Calculated properties

monoclinic SnGeSe4 (C2/m, no. 12), sheet, 1 layer thick by PBE+D3(BJ) => valence band maximum below the vacuum level 5.7 eV
monoclinic MoWS2Se2 (Cm, no. 8), sheet, N = 2 layers by DFT (LDA) (remark: doubtful) => E_vac − E_CBM 3.9 eV
orthorhombic TaLaO4 (010) surface, film thickness 22.0 Å by DFT-PBE => valence band maximum below the vacuum level 6.1 eV
MgBe3O4 (Cm) by MACE-MPA-0 (machine-learned potential) (remark: without LO-TO splitting) => highest optical phonon frequency at Γ 829 cm^-1
trigonal GaInN2 (11-20) surface (P3m1, no. 156), film thickness 5.0 Å by DFT-PBEsol => E_vac − E_CBM 4.7 eV
monoclinic Ti8Si7Ge (P2/m, no. 10), neutral Ti vacancy defect (Vac_Ti) (next to 8 Si and 4 Ti), cell size N_atoms = 32 by DFT-PBEsol => D(E) averaged from about 0.4 eV below to about 0.4 eV above E_F 0.673 states/eV per atom
hexagonal ReSnS4 (P-6m2, no. 187) by DFT-r2SCAN => D(E) averaged from about 0.4 eV below to about 0.4 eV above E_F 0.309 states/eV per atom
rhombohedral AlCr2VO6 (R3, no. 146), substitutional Si impurity at the Al site (Si_Al), 1-in-4 replacement by DFT-PBE (remark: not the ground state) => lattice parameter along the a axis 4.983 Å, cell length c 13.55 Å, average nearest-neighbor distance at the 6-coordinate dopant site 1.838 Å, relative change in mean atomic volume -0.137 %